Simulation summary

ωB97M-V//ωB97X-D3(BJ) gives the reactant complex of the gas-phase abstraction Pt(CH3)2(cod) + Br → Pt(cyclo[CH2CH2CHCHCH2CHCHCH])(CH3)2 + HBr (doublet; cod: 1,5-cyclooctadiene) (remark: not checked against measurements) an enthalpy minus the summed enthalpies of the isolated reactants, all at 298 K of -97.9 kJ/mol.
one-shot HSE06 on r2SCAN+rVV10 orbitals and geometries predicts that an isolated slab with 6 metal-atom layers built from bulk P21/c ZrO2 in the (001) orientation (2×1 cell with bare faces: 2 Ga substituted for Zr, 1 V_O, 54 Å² cell, dopant layer = 2nd cation layer from the surface) (remark: not checked against measurements; the doped film is only metastable) has a solution energy per gallium atom from β-Ga2O3, releasing monoclinic ZrO2 of 0.575 eV per Ga.
r2SCAN+rVV10 gives a single Ru adatom on a coherently strained Cu bilayer on a substrate of Rh(111) (remark: not checked against measurements; the program warned about an electronic state; the slab's magnetism may be an artefact; the added element's arrangement is assumed) a minimum activation energy for surface diffusion by hopping of 0.070 eV.
transition-state theory on HSE06-D3(BJ)//r2SCAN+rVV10 gives the reaction O-Al(OiPr)2* + H2O → O-Al(OH)(OiPr)* + iPrOH (co-reactant's ligand exchange; following O-H* + Al(OiPr)3 → O-Al(OiPr)2* + iPrOH; the grafted Al is bonded to one O and two OH of the surface) on OH-terminated α-Al2O3(0001) with a bridging-OH coverage of 15.3 per nm² (1.37 nm² surface cell) (remark: r2SCAN+rVV10 missed its lab check on barriers; the products lie above the transition state) a base-10 logarithm of the rate constant (s⁻¹) at 300 °C, with the adsorbed state as the initial state of 10.0 and a base-10 logarithm of the rate constant (s⁻¹) at 400 °C, with the adsorbed state as the initial state of 10.4.
HSE06 on r2SCAN geometries gives an O atom (bonded to 2 In, 1 Ga and 1 Zn at 1.85 to 2.21 Å) in amorphous InGaZnO_x (In/Ga/Zn molar ratio 3/1/1) (quenched, defect-free, sample ID 7) (remark: such values missed their lab check; a learned potential made the glass; the sign means little, as η is near 1) a ¹⁷O quadrupole coupling C_Q (eQV_zz/h) of 2.06 MHz.
r2SCAN+rVV10 predicts that a surface Si atom (bonded to 4 O, and to O of the adsorbate; 0.3 Å below the adsorbate-free surface's top heavy atom) beside intact adsorbed AlMe2(OiPr) on clean (0001) surface of α-quartz SiO2, reconstructed into siloxane bridges (at a coverage of 0.70/nm²) has a d_min(Si–O) of 1.63 Å, a longest Si–O bond of 1.72 Å and a Si–O bond length to the adsorbate of 1.87 Å.
RPBE gives interfacial Hf in the Cu(111)/Ta-TaN(0001) coincidence interface (Ta-terminated TaN, WC structure type) (A = 0.66 nm² per solute, coincidence lattice of 4:3 surface meshes, azimuthal rotation 30°, TaN strained by -0.6% and -0.6%) (remark: the same calculation in r2SCAN missed its lab check; an idealized interface, with no sites tried inside the TaN; the conductor would break within itself first) a free-surface minus interface segregation energy per solute atom (Rice-Wang, negative = embrittling), with the solute on the Cu fracture surface of 0.15 eV.
r2SCAN on HSE06 geometries gives silicon-site chromium (Cr_{Si}) in sinoite (disilicon dinitride oxide) (charge 0, spin 1, about C1 symmetry, nucleus: N with 2 Si at 1.71 to 1.72 Å and 1 Cr at 1.82 Å, 1.82 Å from the atom with the most spin) (remark: in a test radical the isotropic part was over 25% off the all-electron value) a ¹⁴N isotropic hyperfine coupling constant of -4.30 MHz and a dipolar hyperfine coupling T of ¹⁴N (A∥ = A_iso + 2T) of -0.51 MHz.
LC-ωPBE-D3(BJ)/SMD//B3LYP-D4 gives HF2⁻ attack on a Si(OH)3-OSi(OH)F2 cluster representing SiO2 with Si–O bond rupture in aqueous medium (3 added explicit waters, c(etchant) = 1 mol/L, along the associative path) (remark: this method missed its lab check) a ΔG of the reactant complex vs. separated reactants (25 °C) of -4.5 kJ/mol.
HSE06 on r2SCAN geometries gives an O atom (bonded to 1 Ga and 3 Zn; to 1 Ga and 2 Zn without the defect; 2.79 Å from the defect) at interstitial H (charge -1; as a hydroxyl; nearest metals Zn at 2.2 Å, Zn at 2.4 Å, Zn at 2.5 Å, Zn at 2.6 Å and Zn at 2.7 Å) in gallium zinc oxide (amorphous, 1 Ga per 2 Zn) (remark: such values missed their lab check; a learned potential made the glass; metals trap two of the electrons, and in HSE06 such forms are almost never as stable as charge +1; includes a lasting rearrangement of the glass) a ¹⁷O quadrupole coupling C_Q (eQV_zz/h) of -3.44 MHz.
transition-state theory on r2SCAN+rVV10 gives Zn_1 on clean AlN(10-10) (remark: this method missed its lab check on barriers) a k_hop,2 per path, second-easiest direction (T = 25 °C) of 3.4 s⁻¹, a k_hop,2 per path, second-easiest direction (T = 100 °C) of 1300 s⁻¹, a k_hop,2 per path, second-easiest direction (T = 250 °C) of 1.2e+06 s⁻¹ and a k_hop,2 per path, second-easiest direction (T = 400 °C) of 5e+07 s⁻¹.
HSE gives hafnium-site lanthanum (La_{Hf}) in HZO [#7] (total magnetic moment 3 μB for q = +2 and 2 μB for q = +1) (remark: the same atoms are lower as another defect; the spin is unsure; the host also self-traps holes; such energies were too low in their lab check) a vertical excitation energy from the VBM to the defect level, initial charge state +2 of 1.67 eV.
HSE gives B on Si's site next to Ga on Si's site in diamond cubic Si [Fd-3m] (net spin 1 μB at charge -1 and 0 μB at charge -2) (remark: the pair isn't bound at some charges) an ε(-1/-2) − E_v of 0.42 eV and an E_c − ε(-1/-2) of 0.72 eV.
r2SCAN+rVV10 predicts that an isolated Cr adatom at a close-packed step edge of Cu(100) (remark: this method missed its lab check on barriers) has a terrace migration energy for hopping, upper terrace of 0.374 eV, a migration barrier along the step bottom, by hopping of 0.246 eV, an energy barrier for an adatom at the upper step edge to hop down to the lower terrace of 0.700 eV, an Ehrlich–Schwöbel barrier via hopping (saddle-point energy at the step minus that on the terrace) of 0.411 eV, a downhill exchange barrier at the step, from the upper edge of 0.633 eV and an Ehrlich–Schwöbel barrier via atomic exchange (saddle-point energy at the step minus that on the terrace) of 0.344 eV.
TASK on r2SCAN+rVV10 geometries gives Cl_S-doped HfS2 (P-3m1) at 5.56% site fraction, 1.7×10²¹ Cl/cm³ (layered bulk, neutral dopants in a periodic supercell, undoped r2SCAN+rVV10 lattice parameters, without SOC) (remark: not checked against measurements) an E_F relative to the CB edge (undoped host, equal number of excess electrons, jellium countercharge) of 0.189 eV.
B3LYP-D4/C-PCM with no outer waters predicts that the monocation [PdBr(H2O)3]⁺ in water solution (four-coordinate square planar, total spin 0) has a bond distance between Pd and Br of 2.421 Å, a min. Pd–water bond length of 2.047 Å and a length of the longest palladium–water bond of 2.118 Å.